* AlRu [Pm$\bar{3}$m], randomly distributed In_Ru substitutional defects, Ru-site fraction 6%, overall site fraction 2.8/100: PBEsol g(E$_F$), electronic density of states per atom at the Fermi level 0.71 states/(eV atom)